Computed values

short-circuited TaN(111)/Al0.75Y0.25N(0001)/TaN(111) capacitor with a wurtzite film and Ta-terminated electrodes, 8-cation-plane alloy slab with ordered zigzag chains of the minor cation, TaN in the NaCl structure epitaxially strained to the slab, atomically abrupt contacts, no domain walls by PBEsol with a finer k-mesh on r2SCAN+rVV10 geometries (remark: the same calculation in r2SCAN+rVV10 missed its lab check; the electrode is strained by up to 7.8%; an electrode reconstructed; includes any change in the interface's bonding) => change in the electron barrier on polarization switching (pointing away from the electrode minus toward it) -0.36 eV
a shorted capacitor of tetragonal (P4mm) KNbO3 (001) between SrO-ended SrIrO3(001) electrodes, 17 cation planes thick, ending in NbO2, cubic perovskite SrIrO3 strained to fit the film, abrupt single-domain model by LDA on r2SCAN+rVV10 geometries (remark: the same calculation in r2SCAN+rVV10 missed its lab check; sensitive to the k-mesh; carriers spilled into the film in r2SCAN+rVV10, so barriers and fields reflect a pinned band edge, not the interface; includes any change in the interface's bonding) => change in the electron barrier on polarization switching (pointing away from the electrode minus toward it) 0.46 eV
a shorted capacitor of wurtzite Al0.67Sc0.33N (0001) between Al-ended CoAl(001) electrodes, 8 cation planes thick, ordered alloy with zigzag chains of the rarer cation, CsCl-type CoAl strained to fit the film, abrupt single-domain model by spin-polarized r2SCAN+rVV10 on geometries relaxed without spin (remark: the same calculation in r2SCAN+rVV10 missed its lab check; sensitive to spin; includes any change in the interface's bonding) => change in the electron barrier on polarization switching (pointing away from the electrode minus toward it) -0.66 eV
wurtzite GaN(0001) capacitor with short-circuited Pd(111) electrodes, tFE = 8 cation layers, Pd (FCC) strained to match the FE, single domain, abrupt metal/FE interfaces by LDA on r2SCAN+rVV10 geometries (remark: the same calculation in r2SCAN+rVV10 missed its lab check; includes any change in the interface's bonding) => change in the electron barrier on polarization switching (pointing away from the electrode minus toward it) 0.23 eV
wurtzite Zn0.67Mg0.33O(0001) capacitor with short-circuited Pt(111) electrodes, film: 8 cation layers, single domain, alloy ordering: zigzag minority-cation chains, electrodes: FCC Pt strained to film, interfaces: abrupt by PBEsol on r2SCAN+rVV10 geometries (remark: the same calculation in r2SCAN+rVV10 missed its lab check; a band edge may be pinned at the Fermi level; includes any change in the interface's bonding) => change in the electron barrier on polarization switching (pointing away from the electrode minus toward it) -0.56 eV
shorted ferroelectric capacitor with P4mm PbTiO3(001) meeting the terminal Rh plane of RhAl(001) at both interfaces, 16 cation planes thick, ending in TiO2 below and PbO above, CsCl-type RhAl strained to fit the film, abrupt single-domain model, at the bottom electrode by TASK on r2SCAN+rVV10 geometries (remark: the same calculation in r2SCAN+rVV10 missed its lab check; the electrode is strained by up to 7.8%; carriers spilled into the film in r2SCAN+rVV10, so barriers and fields reflect a pinned band edge, not the interface; includes any change in the interface's bonding) => change in the electron barrier on polarization switching (pointing away from the electrode minus toward it) 1.58 eV
a shorted capacitor of tetragonal (P4mm) KNbO3 (001) between TiC(001) electrodes, 17 cation planes thick, ending in NbO2, rock-salt TiC strained to fit the film, abrupt single-domain model by r2SCAN+rVV10 (remark: this method missed its lab check; the electrode is strained by up to 8.1%; sensitive to the k-mesh; carriers spilled into the film in r2SCAN+rVV10, so barriers and fields reflect a pinned band edge, not the interface; includes any change in the interface's bonding) => change in the electron barrier on polarization switching (pointing away from the electrode minus toward it) 0.32 eV, change in the electron barrier on polarization switching (pointing away from the electrode minus toward it, scaled to a thick film) 0.41 eV, effective screening length 0.048 Å
tetragonal (P4mm) PbTiO3(001) sandwiched between RuO2-terminated SrRuO3(001) electrodes under short-circuit conditions, single-domain PbO-terminated slab, 21 cation layers thick, cubic perovskite SrRuO3 constrained to the slab's in-plane lattice, abrupt contacts by PBEsol on r2SCAN+rVV10 geometries (remark: the same calculation in r2SCAN+rVV10 missed its lab check; carriers spilled into the film in r2SCAN+rVV10, so barriers and fields reflect a pinned band edge, not the interface; includes any change in the interface's bonding) => change in the electron barrier on polarization switching (pointing away from the electrode minus toward it) 1.23 eV
shorted PbZr0.5Ti0.5O3-based FeCAP (P4mm phase, (001) orientation) with Al(001) electrodes, 17 cation planes thick, ending in (Zr,Ti)O2, ordered alloy, fcc Al strained to fit the film, abrupt single-domain model by TASK on r2SCAN+rVV10 geometries (remark: the same calculation in r2SCAN+rVV10 missed its lab check; carriers spilled into the film in r2SCAN+rVV10, so barriers and fields reflect a pinned band edge, not the interface; includes any change in the interface's bonding) => change in the electron barrier on polarization switching (pointing away from the electrode minus toward it) -1.15 eV
a shorted capacitor of wurtzite GaN (0001) between Zr-ended ZrN(111) electrodes, 8 cation planes thick, rock-salt ZrN strained to fit the film, abrupt single-domain model by RPBE on r2SCAN+rVV10 geometries (remark: the same calculation in r2SCAN+rVV10 missed its lab check; carriers spilled into the film in r2SCAN+rVV10, so barriers and fields reflect a pinned band edge, not the interface; includes any change in the interface's bonding) => change in the electron barrier on polarization switching (pointing away from the electrode minus toward it) -1.55 eV
a shorted capacitor of tetragonal (P4mm) PbTiO3 (001) between Ag(001) electrodes, 17 cation planes thick, ending in PbO, fcc Ag strained to fit the film, abrupt single-domain model by LDA on r2SCAN+rVV10 geometries (remark: the same calculation in r2SCAN+rVV10 missed its lab check; the electrode is strained by up to 5.0%; sensitive to the k-mesh; a band edge is near the Fermi level in r2SCAN+rVV10, so carriers may spill into the film; includes any change in the interface's bonding) => change in the electron barrier on polarization switching (pointing away from the electrode minus toward it) 1.33 eV
a shorted capacitor of tetragonal (P4mm) BaTiO3 (001) between Pt(001) electrodes, 21 cation planes thick, ending in TiO2, fcc Pt strained to fit the film, abrupt single-domain model by TASK on r2SCAN+rVV10 geometries (remark: the same calculation in r2SCAN+rVV10 missed its lab check; carriers spilled into the film in r2SCAN+rVV10, so barriers and fields reflect a pinned band edge, not the interface; includes any change in the interface's bonding) => change in the electron barrier on polarization switching (pointing away from the electrode minus toward it) 0.75 eV